Computed values

DFT (r2SCAN) run on ordered HfSe1.5Te0.5 (space group P3m1), Cl atom occupying a Se lattice site (site 1 of 3), 1-in-12 replacement (remark: doubtful: it includes the strain energy of another functional's geometry) finished: energy of substitution = -0.6 eV
PBE+D3(BJ) run on Cu2Bi2Al2S3Cl8 (space group P63/m), Sn atom occupying a Bi lattice site, 1-in-4 replacement finished: energy of substitution = 0.1 eV
PBE+D3(BJ) run on W2MoReS8 (tungsten molybdenum rhenium sulfide) (space group Pmm2), Nb atom occupying a W lattice site (site 1 of 2), 1-in-4 replacement finished: energy of substitution = -2.2 eV
DFT (PBE) run on Au3TaS2Te2 (space group Cmm2), Nb atom occupying a Ta lattice site, at a (010) biaxial strain of -0.8% (ordered structure's axes), site fraction 1/4 (remark: doubtful: it includes the strain energy of another functional's geometry) finished: energy of substitution = -0.1 eV
DFT (PBE) run on CaMgSi (space group Pnma), Y substituting for Ca, 1 in 8 (remark: doubtful: it includes the strain energy of another functional's geometry) finished: energy of substitution = -0.2 eV
DFT (PBE) run on germanium (space group P43212), substitutional Sb impurity (site 1 of 2), 1-in-24 replacement (remark: doubtful) finished: energy of substitution = 0.5 eV
PET-OMat-S (machine-learned potential) run on BiSbSeTe2, I substituting for Te (site 2 of 4) in a sheet, 1 in 8 finished: energy of substitution = 0.1 eV
DFT (LDA) run on WVSe2Te2 (space group P-6m2), Sb atom occupying a Se lattice site, 1-in-8 replacement (remark: doubtful: it includes the strain energy of another functional's geometry) finished: energy of substitution = 1.9 eV
SevenNet-l3i5 (machine-learned potential) run on TaMo3S8 (tantalum molybdenum sulfide) (space group P-6m2), P atom occupying a S lattice site (site 4 of 4), 1-in-24 replacement (remark: doubtful: it includes the strain energy of another functional's geometry) finished: energy of substitution = 0.9 eV
DFT (PBEsol) run on CaZnO2 (space group P3m1), Ag substituting for Ca (site 1 of 3), 1 in 12 finished: energy of substitution = 6.3 eV
PET-OMat-S (machine-learned potential) run on KO3Cl phase II (space group R3m), Ba atom occupying a K lattice site, 1-in-7 replacement (remark: doubtful: it relaxed to a cell whose proportions differ from the given one's by over 8%) finished: energy of substitution = -2.2 eV
revPBE+D3 run on ordered Ga0.5Al0.5P (space group P3m1), Hg atom occupying an Al lattice site, 1-in-9 replacement (remark: doubtful: it includes the strain energy of another functional's geometry) finished: energy of substitution = 2.3 eV
DFT (r2SCAN) run on δ-tungsten mononitride (space group P-6m2), O atom occupying a N lattice site, 1-in-18 replacement finished: energy of substitution = -0.6 eV
SevenNet-l3i5 (machine-learned potential) run on α-magnesium metal, substitutional Li impurity, 1-in-36 replacement finished: energy of substitution = -0.1 eV
PET-OMat-S (machine-learned potential) run on ordered Sn0.25Ge0.75 (space group R3m), Si atom occupying a Ge lattice site (next to 4 Ge), +0.5% (0001) biaxial strain ({111} of the parent cubic lattice), 1 out of 21 replaced finished: energy of substitution = 0.1 eV
MACE-MPA-0 (machine-learned potential) run on Cd5BeS3Se3 (space group P3m1), P atom occupying a S lattice site (site 1 of 3), 1-in-12 replacement finished: energy of substitution = 1.4 eV
DFT (r2SCAN) run on CuAu-type NaBi, Zr atom occupying a Na lattice site, 1-in-16 replacement (remark: doubtful) finished: energy of substitution = 0.1 eV
DFT (PBEsol) run on tetragonal strontium titanium oxide, vanadium atom occupying a Ti lattice site, 1-in-8 replacement finished: energy of substitution = 2.2 eV
DFT (LDA) run on tetragonal perovskite strontium hafnate, La atom occupying a Sr lattice site, 1-in-6 replacement (remark: doubtful: it includes the strain energy of another functional's geometry) finished: energy of substitution = 1.0 eV
DFT (r2SCAN) run on InAl2N3 (indium aluminum nitride) (space group P3m1), Cd atom occupying an Al lattice site (site 2 of 4), 1-in-12 replacement finished: energy of substitution = 5.3 eV
DFT (r2SCAN) run on ordered Al0.5In0.5N (space group Cm), C atom occupying a N lattice site (site 3 of 4), 1-in-16 replacement finished: energy of substitution = 3.7 eV
DFT (LDA) run on lanthanum(III) oxide (space group C2/m), N atom occupying an O lattice site (4-fold site), doped at 1 in 24, biaxially strained by -2.4% in the (10-10) plane finished: energy of substitution = 5.8 eV
PET-OMat-S (machine-learned potential) run on ordered CdSnAs0.5P1.5 (space group C2), Al atom occupying a Cd lattice site, 1-in-8 replacement finished: energy of substitution = -0.4 eV
DFT (PBE) run on Li2TaNbO6 (space group R-3), Mo substituting for Ta, 1 in 4 finished: energy of substitution = 3.6 eV